Simulation summary

[scalar-relativistic MP2] an isolated pair of neutral Li and Tc atoms, lowest electronic state found, head-on collision, by centre-of-mass energy (remark: not checked against measurements): apsis of the collision at 1 eV = 1.811 Å, apsis of the collision at 3 eV = 1.503 Å, apsis of the collision at 10 eV = 1.197 Å, apsis of the collision at 30 eV = 0.958 Å, apsis of the collision at 100 eV = 0.705 Å, apsis of the collision at 300 eV = 0.4993 Å
[scalar-relativistic LDA] Mn–Ir pair (neutral atoms, isolated), lowest electronic state found, head-on collision, by centre-of-mass energy (remark: not checked against measurements; lacks spin-orbit coupling, which matters here): apsis of the collision at 1 eV = 1.581 Å, apsis of the collision at 3 eV = 1.530 Å, apsis of the collision at 10 eV = 1.416 Å, apsis of the collision at 30 eV = 1.261 Å, apsis of the collision at 100 eV = 1.053 Å
[scalar-relativistic PBE0] S–Cd pair (neutral atoms, isolated), lowest electronic state found, head-on collision, by centre-of-mass energy (remark: not checked against measurements): apsis of the collision at 1000 eV = 0.562 Å, apsis of the collision at 3000 eV = 0.3819 Å
[scalar-relativistic PBE0] an isolated pair of neutral Kr and Pt atoms, lowest electronic state found, head-on collision, by centre-of-mass energy (remark: not checked against measurements; lacks spin-orbit coupling, which matters here): apsis of the collision at 1 eV = 2.033 Å, apsis of the collision at 3 eV = 1.879 Å, apsis of the collision at 10 eV = 1.667 Å, apsis of the collision at 30 eV = 1.442 Å, apsis of the collision at 100 eV = 1.179 Å
[scalar-relativistic MP2] Rb–Re pair (neutral atoms, isolated), lowest electronic state found, head-on collision, by centre-of-mass energy (remark: not checked against measurements; lacks spin-orbit coupling, which matters here): apsis of the collision at 10 eV = 1.739 Å, apsis of the collision at 30 eV = 1.473 Å, apsis of the collision at 100 eV = 1.184 Å
[scalar-relativistic CCSD(T)] Ru–Rh pair (neutral atoms, isolated), lowest electronic state found, head-on collision, by centre-of-mass energy (remark: not checked against measurements; less sure, as one determinant describes the pair poorly): apsis of the collision at 1 eV = 1.736 Å, apsis of the collision at 3 eV = 1.663 Å
[scalar-relativistic Hartree-Fock] He–Zr pair (neutral atoms, isolated), lowest electronic state found, head-on collision, by centre-of-mass energy (remark: not checked against measurements): apsis of the collision at 1 eV = 1.735 Å, apsis of the collision at 3 eV = 1.481 Å, apsis of the collision at 10 eV = 1.201 Å, apsis of the collision at 30 eV = 0.924 Å, apsis of the collision at 100 eV = 0.644 Å, apsis of the collision at 300 eV = 0.4421 Å
[scalar-relativistic CCSD(T)] Sr–Pd pair (neutral atoms, isolated), lowest electronic state found, head-on collision, by centre-of-mass energy (remark: not checked against measurements): apsis of the collision at 3000 eV = 0.4748 Å
[scalar-relativistic ωB97M-V] Pd–Ag pair (neutral atoms, isolated), lowest electronic state found, head-on collision, by centre-of-mass energy (remark: not checked against measurements): apsis of the collision at 1000 eV = 0.702 Å, apsis of the collision at 3000 eV = 0.505 Å
[scalar-relativistic Hartree-Fock] Cl–Cs pair (neutral atoms, isolated), lowest electronic state found, head-on collision, by centre-of-mass energy (remark: not checked against measurements): apsis of the collision at 1000 eV = 0.596 Å, apsis of the collision at 3000 eV = 0.4013 Å
[scalar-relativistic PBE0] Na–Sc pair (neutral atoms, isolated), lowest electronic state found, head-on collision, by centre-of-mass energy (remark: not checked against measurements): apsis of the collision at 1 eV = 2.172 Å, apsis of the collision at 3 eV = 1.827 Å, apsis of the collision at 10 eV = 1.475 Å, apsis of the collision at 30 eV = 1.184 Å, apsis of the collision at 100 eV = 0.860 Å, apsis of the collision at 300 eV = 0.608 Å
[scalar-relativistic r2SCAN] an isolated pair of neutral Ti and Zn atoms, lowest electronic state found, head-on collision, by centre-of-mass energy (remark: not checked against measurements; r2SCAN's free Ti atom has a configuration that isn't the lowest in CCSD(T)): apsis of the collision at 1 eV = 2.011 Å, apsis of the collision at 3 eV = 1.808 Å, apsis of the collision at 10 eV = 1.518 Å, apsis of the collision at 30 eV = 1.243 Å, apsis of the collision at 100 eV = 0.964 Å